Simulation summary

At the LDA level, Li7Zn (No. 225) shows a density of states within about 0.2 eV of the Fermi energy of 0.492 states/eV per atom.
At the PBEsol level, Cr2Co (No. 227) shows a ρ of 8.130 g/cm^3, a mean nearest-neighbour distance of 2.405 Å, a lattice constant a of 6.433 Å and an average distance from the Co site to its 16 nearest neighbors of 2.697 Å.
According to r²SCAN, CuP (No. 63) (with the lattice vectors of RuP) (remark: doubtful) has a Fermi velocity averaged over the Fermi surface of 7.023 10⁵ m/s.
According to EAM (force field), Ag5Al (No. 123) (pressure: 1.5 GPa) has a min. optical phonon freq. at Γ (imag. as negative) of 54.96 cm-1.
According to PBEsol, AgMgAsS4 (No. 82) has an effective mass of electrons of 0.26 mₑ.
According to r²SCAN+D3(BJ), MgBiSbF12 (No. 1) has a maximum first-shell bond length around fluorine of 2.070 Å.
According to MACE-MPA-0 (machine-learned potential), PtPd2Si4 (No. 166) (pressure: 3 GPa) has an average volume per atom of 15.7 Å³ per atom.
At the r²SCAN+rVV10 level, In3Al2P4Sb (R3m) (+1.5% biaxial strain in the (0001) plane) shows an average volume per atom of 25.5 Å³ per atom.